DFT results

At the DFT-r2SCAN level, cubic AlAs [F-43m, no. 216] (under uniaxial tension along [221], all other stress components relaxed) shows a strain perpendicular to both the pulling direction and [1-10] at 1% axial extension of -0.4 %, a strain perpendicular to both the pulling direction and [1-10] at 2.5% axial extension of -0.9 %, a strain perpendicular to both the pulling direction and [1-10] at 5% axial extension of -1.8 %, a strain perpendicular to both the pulling direction and [1-10] at 7.5% axial extension of -2.7 %, a strain perpendicular to both the pulling direction and [1-10] at 10% axial extension of -3.7 % and a strain perpendicular to both the pulling direction and [1-10] at 12.5% axial extension of -4.6 %.